Formula	Space group	System	Method	Remark	Result
niobium diboride	P6/mmm	F diffusing interstitially	r²SCAN+rVV10 on rescaled r²SCAN geometries	not checked against measurements; the real crystal is probably full of vacancies, unlike this ideal one	E_m (3D diffusion, without ZPE) 1.02 eV; ZPE-corrected 3D migration barrier (ZPE from r2SCAN) 1.00 eV
RuTi	Pm-3m	Cr diffusing by the vacancy mechanism, at a Ru lattice site with a paired Ru vacancy, rich limits bounded by the pure elements or by spontaneously forming vacancies, no competing compounds included	optB86b-vdW on r²SCAN geometries	the same calculation in r2SCAN missed its lab check; an upper bound; diffusion in real samples may be far faster	Ru-rich activation energy for diffusion via equilibrium vacancies 6.80 eV; Ti-rich activation energy for diffusion via equilibrium vacancies 5.28 eV
a-InGaZnO (In:Ga:Zn = 1:1:2)	-	Ga atom (bonded to 4 O; 3.81 Å from the defect) at an O vacancy holding two H (charge +2; as one H on metal and a hydroxyl; the missing O was bonded to 1 Ga and 2 Zn; nearest metals Ga at 1.9 Å, Zn at 2.0 Å, Zn at 2.5 Å, Ga at 3.3 Å and Zn at 3.4 Å)	HSE06 on r²SCAN geometries	such values missed their lab check; a learned potential made the glass	⁷¹Ga NMR quadrupolar coupling parameter C_Q 10.6 MHz
Ga-Zn-O in the amorphous phase (Ga:Zn at. ratio 1:1)	-	O atom (neighbours Ga at 1.91 Å (which has 4 O), Zn at 1.92 Å (4 O), Zn at 1.98 Å (4 O), Zn at 2.17 Å (4 O); 3.84 Å from the defect) at an O vacancy (charge 0; the missing O was bonded to 2 Ga and 1 Zn; nearest metals Ga at 1.5 Å, Ga at 1.7 Å, Ga at 3.5 Å, Ga at 3.6 Å and Zn at 3.6 Å), convolved with a 1 eV broadening function, energies calibrated on the observed peak of ZnO	r²SCAN with half a core hole	such values missed their lab check; a learned potential made the glass; includes a lasting rearrangement of the glass	O K-edge onset energy (σ = 0.25 Mb) 532.66 eV; centroid energy of the O K-edge absorption spectrum between 528 and 548 eV 538.99 eV; position of the 1st of 2 absorption peaks at the O K edge 538.0 eV; O K-edge absorption peak energy (2nd of 2 peaks) 542.3 eV
copper	Fm-3m	brittle cleavage along a (100) sheet of Y solutes occupying Cu lattice sites, 3.92 Y atoms/nm² (1 per 4 primitive surface cells), charge-neutral supercell, cleaved between atomic layers 1.79 Å apart	PBEsol on rescaled r²SCAN geometries	the same calculation in r2SCAN missed its lab check	change in relaxed work of separation per Y atom (bulk-to-surface segregation energy, negative if embrittling) -1.89 eV; relative change in relaxed work of separation with respect to the pure crystal -32.7 %
diamond cubic elemental silicon	Fd-3m	Au_{Si}-Se_{Si}, charge +1, spin 1, about C3v symmetry, nucleus: Si with 4 Si at 2.35 to 2.36 Å, 7.71 Å from the atom with the most spin, mean of 6 alike	DD-PBE0 on HSE06 geometries	the ground state is unsure; the isotropic part lacks core polarization	A_iso(²⁹Si) -3.43 MHz; b(²⁹Si) (A∥ = a + 2b) -1.11 MHz
clean rutile TiO2(110)	-	ordered monolayer of the carboxylic acid C19H38O2 (R-COOH → RCOO* + H*, R = octadecyl, H* on a surface anion)	BEEF-vdW on rev-vdW-DF2 geometries	not checked against measurements; sensitive to the slab's thickness; a small difference, which magnifies errors	energy change per molecule added on taking the packing density from 2.61 to 3.49 per nm² (negative if energy is released) -2.0 eV
clean Ir(111)	-	surface Ir atom (bonded to H and 9 Ir; level with the adsorbate-free surface's top heavy atom; one of 2 alike) beside reacted dicobalt hexacarbonyl tert-butylacetylene (split into C10H9Co2O4 (on Ir), 2 × CO (on Ir) and H (on Ir)), adsorbate coverage of 0.63 per nm²	RPBE ΔSCF on r²SCAN+rVV10 geometries	its lab check passed, but had no case like this; other products may be lower	E_B(Ir 4f7/2) (E_F = 0, calibrated to one experimental line) 60.34 eV; Ir 4f7/2 CLS relative to the substrate component -0.47 eV
clean Rh(111)	-	C atom (in CH3; bonded to 3 H, and to 3 Rh of the surface; one of 2 alike) of the adsorbed product of the step AlMe2* → AlMe* + Me* (earlier: AlMe3 monomer dissociates at its bond to Me), adsorbate coverage of 1.01 per nm²	RPBE ΔSCF on r²SCAN+rVV10 geometries	its lab check passed, but had no case like this; the product may have lower forms	E_B(C 1s) (E_F = 0, calibrated to one experimental line) 284.12 eV
CH3CH2OH* → CH3CHOH* + H* on acac-precovered Ru(0001) (2.5 acac/nm²)	-	1.59 nm² cell, acac: acetylacetonate	RPBE//rev-vdW-DF2	any barrier to entering the layer is left out	apparent activation energy relative to the gas-phase reactant 1.15 eV
carbon	Fd-3m	Al_{C}-Sn_{C}, charge 0, spin 1/2, about Cs symmetry, nucleus: C with 3 C at 1.47 to 1.53 Å and 1 Al at 1.81 Å, 2.21 Å from the atom with the most spin	HSE06 hybrid DFT	-	A(¹³C) principal value (smallest in magnitude) 78.6 MHz; A(¹³C) principal value (second largest in magnitude) 80.6 MHz; largest-magnitude principal component of the carbon-13 HFC tensor 208 MHz; core-polarization correction to the ¹³C Fermi-contact hyperfine coupling -50.8 MHz
SiHI2 on F-covered, Si-terminated TiSi2(111) (C54 phase, F coverage 15.4 nm⁻²)	-	1.36 nm² surface supercell	rev-vdW-DF2	the surface itself rearranges; the layer rearranges into a lower form than its reference; the layer has a lower arrangement that the search missed; may include a further rebuilding of the surface	minimum Si(ads)-Si(surf) bond distance 2.39 Å; I–Si bond length in the adsorbate 2.45 Å; Si–H bond length in the adsorbate 1.49 Å